DFT results

| crystal | symmetry | case | functional | computed band gap [eV] |
|---|---|---|---|---|
| LiPd6Cd | #123 | - | GGA-PBE | 0.00 |
| InAl2P3 | P3m1 | (11-20) surface, 8.0 Å film | HSE06@PBE | 2.14 |